First-principles data

## gaseous NbO(NH2)2⁺, cation of: diamidooxoniobium
ωB97M-V//ωB97X-D3(BJ) results
ground-state spin multiplicity (2S + 1): 1

## Ru substituting for Al at the Σ9 (221)[1-10] symmetric tilt grain boundary in CsCl-type RuAl, most stable site, one antisite atom per 0.80 nm²
r2SCAN results
nearest-neighbour Ru-Ru distance of the antisite atom: 2.42 Å
shortest Ru-Al bond length at the antisite atom: 2.74 Å
QTAIM charge of the Ru antisite atom: -0.71 e
m_Hirshfeld(Ru antisite): 0.00 Bohr magnetons
Voronoi cell volume of the Ru antisite atom: 12.9 Å3

## missing O atom near the interface of amorphous Al2O3 with amorphous In3GaZn2O8, layer: amorphous Al2O3, distance from interface 2: 3.2 Å, bonded atoms: 3 Al
HISS results
remark: one site in one model; a nearby site is lower; a lower state of another sort isn't counted; not converged with the cell's size; a lower structure may be missing; the same calculation in HSE06 missed its lab check
U_eff = E(q+1) + E(q−1) − 2E(q) at q = +1: -1.40 eV

## InGaZnO4 (P2/m), Li on Zn's site next to Si on Ga's site, Ga and Zn ordered in rows, charge +1, spin 1/2, about C1 symmetry, nucleus: Ga with 5 O at 1.87 to 2.08 Å, 1.92 Å from the atom with the most spin
r²SCAN on HSE06 geometries results
remark: the isotropic part lacks core polarization; in a test radical the isotropic part was over 25% off the all-electron value
⁶⁹Ga isotropic hyperfine coupling: -79.3 MHz
anisotropic part (A∥ − a_iso)/2 of the ⁶⁹Ga hyperfine interaction: -1.31 MHz

## ScSi (Cmcm), stoichiometric crystal
r²SCAN + transition-state theory with r²SCAN vibrations results
remark: this method missed its lab check on diffusion in compounds; a lower path may exist
-d ln D/d(1/k_BT) at 300 °C, D being the net-transport (not tracer) diffusivity of Sc along a: 4.36 eV
log₁₀ of the a-axis Sc diffusivity for net mass transport (not the tracer diffusivity) in cm²/s at 100 °C: -59.2
log₁₀ of the a-axis Sc diffusivity for net mass transport (not the tracer diffusivity) in cm²/s at 300 °C: -38.6
log₁₀ of the a-axis Sc diffusivity for net mass transport (not the tracer diffusivity) in cm²/s at 400 °C: -32.9
pre-exponential term D_0 of Sc diffusion along [100] (net transport, not tracer): 0.5 cm²/s
V_a of D_Sc parallel to the a-axis (net-transport diffusivity, not tracer): 1.23 atomic volumes

## amorphous SiO2 with 4.1 OH per nm², Si atom (in a molecule with no bond to the surface; bonded to O and 3 C) of intact adsorbed SiMe3(OEt), coverage 0.69 per nm²
r²SCAN ΔSCF on r²SCAN+rVV10 geometries results
remark: its lab check passed, but had no case like this; one small patch, and a learned potential made the glass; the surface is metastable, as it has a lower form
E_B(Si 2p3/2) (adsorbate-free surface E_vac = 0, calibrated to one experimental line): 106.11 eV
Si 2p3/2 core-level shift with respect to the substrate line: -2.75 eV
initial-state term of ΔE_B(Si 2p3/2) relative to the substrate line: -2.46 eV
Si 2p3/2 XPS shift due to final-state effects, measured from the substrate's own peak: -0.29 eV

## rock salt Al0.75Sc0.25N with Hf on 12.5% of the cation sites and compensating vacancies on 4.17% of the cation sites, stress-free, one quasi-random Al28Sc12Hf6N48 cell
r²SCAN+rVV10 results
unit-cell volume per cation site: 19.25 Å3

## the reaction BN* → B* + N* on Al-terminated Al3Ta(110)
RPBE//rev-vdW-DF2 results
remark: not checked against measurements
reaction energy with each species adsorbed separately: 1.56 eV

## β-Si3N4(0001) with surface group densities of 6.0 nm⁻² for NH2 and 6.0 nm⁻² for NH, etch step (*N)2(*NH)SiBr + HF(g) + H2O(g) → (*N)2(*NH)SiF + HBr(g) + H2O(g) (HF replacing Br, with H2O as the proton's relay), 1.50 nm² supercell
r²SCAN+rVV10 results
Δμ per cell along the outward normal (final minus initial surface, any gaseous product removed): 0.05 e Å

## amorphous InGaO_x (In/Ga = 1/5), O atom (neighbours Ga at 1.85 Å (which has 3 O), Ga at 1.86 Å (4 O), Ga at 1.97 Å (5 O); 2.99 Å from the defect) at an O vacancy (charge +1; the missing O was bonded to 4 Ga; nearest metals Ga at 1.9 Å, Ga at 2.2 Å, Ga at 2.3 Å, Ga at 2.4 Å and Ga at 3.5 Å)
LAK on r²SCAN geometries results
remark: a learned potential made the glass; it may ionize in a larger cell; this form is never the stable one in HSE06
s-projected atomic spin population (PAW sphere): 0.007 electrons
α minus β p-electron population in the atom's PAW sphere: 0.036 electrons

## CaTiO3 perovskite, (001) film at -3% biaxial strain, space group Pm, pseudocubic axes a ≤ b, single domain at 0 K and fixed strain
LDA results
remark: the same calculation in r2SCAN+rVV10 missed its lab check; the cell is polar, so this may be a frozen ferroelectric's response; r2SCAN+rVV10 missed a lab check of how strain shifts anatase's soft mode; r2SCAN+rVV10 overestimates undoped CaTiO3's permittivity
out-of-plane polarization change ΔP_⊥ under a field of 1 MV/cm applied in the softer sense: 6.31 μC/cm²
ESD (1 MV/cm, field normal to film, softer sense): 3.52 J/cm³

## reaction Ru(EtCp)(dmpd)* → Ru(EtCp)* + dmpd* on Ru(0001) precovered with 1.3 dmpd per nm², 1.59 nm² cell, dmpd: 2,4-dimethylpentadienyl
r²SCAN+rVV10//rev-vdW-DF2 results
remark: the same calculation in rev-vdW-DF2 missed its lab check on clean surfaces' barriers; only an estimate, as no saddle converged
reaction barrier measured from the adsorbed reactant: 1.07 eV

## C-type Y2O3, diffusion of interstitial chlorine, path: the lowest for long-range travel, charge -1
HSE06 results
remark: a rival form or path lies close; not checked against measurements
ΔP_min, lowest principal value of the transition-state elastic dipole tensor less the orientational average of the ground-state one (P > 0 for expansion): -2.1 eV
intermediate principal value of the saddle-point elastic dipole tensor relative to the orientation-averaged ground state (positive = expansive): 1.2 eV
largest principal value of the saddle-point elastic dipole tensor relative to the orientationally averaged ground-state dipole tensor (positive for lattice expansion): 7.1 eV

## gaseous W(CO)(N2), name: carbonyl(dinitrogen)tungsten
PBE0-D3(BJ)//ωB97X-D3(BJ) results
remark: the singlet is spin-contaminated, so the true gap may differ much; a ground state's spin is unsure
E_el(S = 0) − E_el(S = 2): 0.47 eV

## gas-phase dissociation Zn(NEt2)2⁺ → Zn(NEt2)⁺ + NEt2
ωB97M-V//ωB97X-D3(BJ) results
remark: not checked against measurements
ΔE of dissociation at 0 K: 3.11 eV

## gas-phase dissociation Sn(SiMe3)Cl3 → SnCl3 + SiMe3
r²SCAN-D4//ωB97X-D3(BJ) results
remark: not checked against measurements
D_0: 2.89 eV

## aqueous half-reaction [MoO3F2(H2O)]²⁻ + e⁻ ⇌ [MoO2F2(OH)2]³⁻
r²SCAN-D4/SMD//B3LYP-D4 with no outer waters and a literature proton hydration energy results
remark: the same calculation in ωB97M-V/SMD missed its lab check; the method's mean absolute error on like measurements is 0.26 V
standard potential E° vs. SHE: -1.88 V

## amorphous Ta36Si14N50, without spin, neighbours within 0.45 Å of the summed covalent radii
r2SCAN results
remark: a learned potential made the glass
⟨d(N–Si)⟩: 1.76 Å
mean bond length between neighboring silicon atoms: 2.46 Å
⟨d(N–Ta)⟩: 2.16 Å
⟨d(Si–Ta)⟩: 2.83 Å
mean bond length between neighboring tantalum atoms: 3.23 Å

## the reaction CHNH2* → CNH2* + H* on Al/Sc-terminated Al3Sc(111)
RPBE//rev-vdW-DF2 results
remark: not checked against measurements
reaction energy with each species adsorbed separately: 0.55 eV

## Pb-doped Pbcn Hf0.5Zr0.5O2 (3.12 cat.% Pb) with compensating O vacancies on 1.56% of O sites, 0 GPa, Zr16Hf15PbO63 quasirandom supercell, single configuration
PBEsol results
remark: not checked against measurements
calculated E_gap (counting any defect levels): 3.35 eV

## Si-terminated hexagonal MoSi2(10-11) with adsorbed SiBrI2
RPBE//rev-vdW-DF2 results
remark: the same calculation in rev-vdW-DF2 missed its lab check; the surface itself rearranges
energy of formation from HBr(g), SiH4(g), HI(g) and H2(g): -1.89 eV

## CH3CH(CH3)CH3 on Al-terminated Al3Ti(110)
RPBE//rev-vdW-DF2 results
remark: the same calculation in rev-vdW-DF2 missed its lab check
E_ad (negative = bound): 0.15 eV
formation energy relative to CH4(g) and H2(g): 2.51 eV

## Ti substituted for Cu at the (211) twin boundary of θ-phase CuAl2, one solute per 0.74 nm² of boundary area
RPBE results
remark: not checked against measurements; a lower, rearranged form isn't counted
energy of the solute at its most stable segregation site minus that on a substitutional site in bulk CuAl2: -0.62 eV

## H-Si(111) surface with each top Si atom singly terminated, etch step (*Si)3Si(NH2) + HCl(g) → (*Si)2SiCl(NH2) + *SiH (HCl breaking the Si-Si back bond), 1.15 nm² supercell
r²SCAN+rVV10 results
remark: its k-points omit Γ, so the gap may be too wide
calculated band gap of the thin slab before the reaction step, including surface states: 1.43 eV
calculated gap between the highest occupied and lowest unoccupied levels of the thin slab at the TS, including surface states: 1.46 eV
calculated bandgap of the thin slab with surface states in the adsorbed-product configuration: 1.48 eV